According to RPBE//rev-vdW-DF2, decomposition of adsorbed CHCCHCCHC to adsorbed CHCCHCCH and adsorbed atomic carbon on the Rh(100) surface (remark: the barrier may be too low, as DFT didn't follow the whole path) has a forward barrier E_a,fwd, referenced to the adsorbed reactant of 1.03 eV.
At the DFT-r2SCAN level, a Ga atom (bonded to 4 O; 2.79 Å from the defect) at interstitial H (charge -1; as H on metal; nearest metals Ga at 1.6 Å, Ga at 2.3 Å, Ga at 2.8 Å, Ga at 2.9 Å and Zn at 3.0 Å) in amorphous Ga-Zn oxide (Ga:Zn = 5:1) (remark: such values missed their lab check; a learned potential made the glass; usually not the lowest form at this charge) shows a C_Q(⁷¹Ga) of 12.4 MHz and an EFG tensor asymmetry of 0.82.